First-principles data

RhVS$_{3}$ (rhodium vanadium sulfide) [R-3] was studied in r2SCAN+rVV10, where its mass density equals 4.97 g cm⁻³, its signed distance to the hull of all other phases (positive above) equals 92 meV per atom, its cohesive energy equals 4.86 eV atom⁻¹ and its N(E$_{F}$) equals 0.17 per eV per atom.

Zr7C2 [R3m] was studied in r2SCAN, where its cell volume per atom equals 20 Å^3/atom.

Within r2SCAN, the Li-Co-Rh compound LiCo$_{2}$Rh [P4/mmm] is found to have a maximum local magnetic moment of 2.16 μ_B, a spontaneous magnetization of 1.17 T, a magnitude of the spin polarization at the Fermi level of 68 % and a ferromagnetic stabilization energy relative to the lowest competing magnetic order of 66 meV per magnetic atom.

Y2NbO5 [P-1] was studied in r2SCAN, where its calculated direct gap E$_{g}$^dir equals 0.83 eV.

The (110) surface of AlAsO4 [I-4] was studied in r2SCAN+rVV10 (remark: may be polar), where its E$_{surf}$ equals 1.4 J/m2.

CaMnTiN3 [C2/c] was studied in r2SCAN, where its formation energy from the elements equals -1.3 eV atom⁻¹.

BaLaYMnO6 [P21] was studied in r2SCAN+U, where its mass density equals 6.35 g cm⁻³.

A (100) slab of NaSrNi$_{2}$Ti$_{8}$N$_{12}$ [C2/m] was studied in r2SCAN, where its E$_{surf}$ equals 0.9 J/m2.

Within the RPA on formation and cohesion (on r2SCAN's orbitals), ZrPt [Cmcm] is found to have a RPA cohesive energy of 6.89 eV atom⁻¹.

A (401) slab of Ti$_{5}$O$_{7}$ (titanium oxide) [C2/m] was studied in r2SCAN, where its work function equals 2.8 eV.

Within r2SCAN, a (22-1) slab of In$_{2}$Cr$_{2}$O$_{7}$ (indium chromium oxide) [Cc] (remark: may be polar) is found to have an E$_{surf}$ of 1.2 J/m2.

YScO2(O2) [P-1] was studied in r2SCAN, where its mass density equals 4.69 g cm⁻³.

YRu3P4 [P-1] was studied in r2SCAN+rVV10, where its magnetization M equals 0.0 μ_B/atom.

Within r2SCAN, Li$_{6}$Ba$_{6}$BeB$_{47}$ (lithium barium beryllium boride) [P4mm] is found to have a mass density of 3.66 g cm⁻³, a signed distance to the hull of all other phases (positive above) of 44 meV per atom, a cohesive energy of 5.66 eV atom⁻¹ and a N(E$_{F}$) of 0.10 per eV per atom.

Within PBEsol+DMFT at 600 K, CoTiN (cobalt titanium nitride) [P4/nmm] (double counting: following, bands: pbesol, kelvin: 600) is found to have a magnetic-ion contribution to the states at the poorer edge of the DMFT gap (0 if there is no gap or a wide band sets it) of 0.00 %.

Within r2SCAN, Au2RuO5 [Imma] is found to have a maximum local magnetic moment of 0.56 μ_B, a spontaneous magnetization of 0.00 T, a magnitude of the spin polarization at the Fermi level of 0.00 % and a ferromagnetic stabilization energy relative to the lowest competing magnetic order of -43 meV per magnetic atom.

Y$_{2}$Pt$_{2}$Te$_{5}$ (yttrium platinum telluride) [P4$_{2}$/m] was studied in r2SCAN+rVV10, where its cell volume per atom equals 29 Å^3/atom.

the Ra-Ag-Au compound RaAg$_{2}$Au$_{4}$ [Pnnm] was studied in r2SCAN, where its mass density equals 13.02 g cm⁻³, its signed distance to the hull of all other phases (positive above) equals 31 meV per atom, its cohesive energy equals 3.32 eV atom⁻¹ and its N(E$_{F}$) equals 0.29 per eV per atom.

Within r2SCAN+rVV10, NiBSb$_{2}$ [P2/m] is found to have a formation energy from the elements of 0.0 eV atom⁻¹.

CdBr$_{2}$Cl$_{3}$ [P-1] was studied in r2SCAN+rVV10, where its magnetization M equals 0.0 μ_B/atom.

AlV$_{2}$O$_{4}$ (aluminum vanadium oxide) [I4$_{1}$/amd] was studied in r2SCAN+U, where its maximum local magnetic moment equals 1.82 μ_B and its ferromagnetic stabilization energy relative to the lowest competing magnetic order equals -194 meV per magnetic atom.

TaRu3B [Pm-3m] was studied in r2SCAN, where its mass density equals 12.45 g cm⁻³, its signed distance to the hull of all other phases (positive above) equals 92 meV per atom, its cohesive energy equals 6.95 eV atom⁻¹ and its N(E$_{F}$) equals 0.25 per eV per atom.

Within r2SCAN, ScMoO$_{3}$ (scandium molybdenum oxide) [P-1] is found to have a formation energy from the elements of -2.8 eV atom⁻¹.

Within r2SCAN, Ac2Fe3Si4 [Cmcm] is found to have a mass density of 7.07 g cm⁻³, a signed distance to the hull of all other phases (positive above) of 32 meV per atom, a cohesive energy of 4.83 eV atom⁻¹ and a N(E$_{F}$) of 0.49 per eV per atom.

Within r2SCAN+U+rVV10, Ni$_{2}$Fe$_{10}$O$_{15}$(SeO$_{3}$)$_{2}$ [R32] is found to have a maximum local magnetic moment of 3.88 μ_B, a spontaneous magnetization of 0.00 T and a ferromagnetic stabilization energy relative to the lowest competing magnetic order of -221 meV per magnetic atom.

Within r2SCAN, AlTi$_{3}$N$_{5}$ (aluminum titanium nitride) [I4$_{1}$/amd] is found to have a formation energy from the elements of -1.6 eV atom⁻¹.

the Ti-Os-Ir compound Ti$_{3}$OsIr [I4mm] (double counting: fixed, bands: r2scan, kelvin: 600) was studied in r2SCAN+DMFT at 600 K with a fixed double counting, paramagnetic, where its charge gap of the paramagnetic DMFT solution equals 0.0 eV, its mass enhancement m*/m from DFT+DMFT equals 1.09, its Sommerfeld coefficient γ per formula unit from DMFT equals 4.3 mJ/(mol K²), its largest PM-state long-lived site magnetic moment along one axis calculated with DMFT equals 0.07 μ_B and its max. local √⟨m_z²⟩ (DMFT) equals 1.59 μ_B.

D03 Fe$_{3}$Ni was studied in r2SCAN, where its cell volume per atom equals 12 Å^3/atom.

Ti$_{3}$PtP$_{2}$ (titanium platinum phosphide) [Pm] was studied in r2SCAN+rVV10, where its formation energy from the elements equals -1.2 eV atom⁻¹.

Within PBEsol+DMFT at 600 K with a fixed double counting, the Ca-Mn-Al compound Ca$_{2}$MnAl$_{3}$ [P6$_{3}$/mmc] is found to have a magnetic-ion contribution to the states at the poorer edge of the DMFT gap (0 if there is no gap or a wide band sets it) of 0.00 % and an average long-lived magnetic moment of the Mn atoms from DMFT of 3.28 μ_B.

Cs4SnGe8 [P1] was studied in r2SCAN, where its formation energy from the elements equals -0.2 eV atom⁻¹.

GaHfF$_{7}$ (gallium hafnium fluoride) [Cmmm] was studied in r2SCAN+rVV10, where its cell volume per atom equals 12 Å^3/atom.